Simulation summary

[HSE06] Sc0.75Dy0.25AlO3 in Pnma, random alloy (remark: 4f levels left out): bandgap to the lowest conduction state at the zone-edge wave vector (0, 0.5, 0.5) = 6.66 eV, Ec(k ≈ (0, 0, 0.27)) − E_VBM = 6.66 eV, Ec(k ≈ (0, 0.43, 0)) − E_VBM = 6.68 eV, Ec(k ≈ (0, 0, 0.13)) − E_VBM = 6.74 eV, Ec(k ≈ (0.33, 0, 0)) − E_VBM = 6.75 eV, bandgap to the lowest conduction state at the zone-edge wave vector (0.5, 0, 0) = 6.77 eV